DFT results

compound	system	functional	distance between the B and F atoms that become bonded in the reaction [angstrom]	Mayer bond order (MBO) of the B–F bond created during the reaction
intermediate in the gas-phase ligand-exchange reaction MoHF₅ + BH₃ → MoH₂F₄ + BH₂F	off-path singlet with both the original and the newly formed bonds	ωB97X-D3(BJ)	1.47	0.72
gas-phase AlF₃···BBr₃ adduct formed prior to ligand exchange to AlBrF₂ and BBr₂F	spin multiplicity 1	ωB97X-D3(BJ)	3.76	0.00